* AuCuRb₂Te₂ (space group C2/m, no. 12): PBEsol lowest optical phonon at the zone centre (negative if imaginary) 14.52 cm⁻¹